Computed values

[PBE0] MnCd2S3 in P63mc (remark: not the ground state): calculated VBM–CBM gap = 2.64 eV
[r2SCAN] RbCuC2 in P42/mmc: calculated VBM–CBM gap = 2.02 eV
[HSE06] AgLuBa2O4 in P4/mmm, in the Ba2ScAgO4 lattice: calculated VBM–CBM gap = 2.60 eV
[HSE06] SnZnSe2 in P63mc: calculated VBM–CBM gap = 0.73 eV
[HSE06] Al3Zr2 in P4/m: calculated VBM–CBM gap = 0.00 eV
[r2SCAN] TaNO in I41md, +1.5% biaxial strain in the (001) plane, other dimensions held: calculated VBM–CBM gap = 1.89 eV; vs measured: unstrained TaNO (P21/c): band gap 2.5 eV (approximate value)
[r2SCAN] In3Hg3As2PSe3 in Cm (remark: doubtful: the gap is so narrow that the bands may be crossed or inverted): calculated VBM–CBM gap = 0.05 eV
[mBEEF] Ag2SrP4 in I4/mmm: calculated VBM–CBM gap = 0.00 eV
[r2SCAN0+SOC] β-MoZnO4: calculated VBM–CBM gap = 4.54 eV; vs measured: band gap 3.22 eV (wolframite)
[HSEsol] Bi2AgNi in P-3m1: calculated VBM–CBM gap = 0.00 eV
[PBEsol] Y2SbSe in C2/m: calculated VBM–CBM gap = 0.00 eV
[DD-PBE0] Ga2CuAgO4 in P-6m2: calculated VBM–CBM gap = 1.78 eV
[rVV10] F in I4/m, pressure: 2 GPa: calculated VBM–CBM gap = 2.38 eV
[HSE06] Sn2ZnMgAs4 in I-4, ε_biax = +1% in the (100) plane: calculated VBM–CBM gap = 0.87 eV
[r2SCAN] Cu3BaO4 in Cmmm: calculated VBM–CBM gap = 0.48 eV
[r2SCANh+SOC] Hg2SeS in C2/m: calculated VBM–CBM gap = 0.89 eV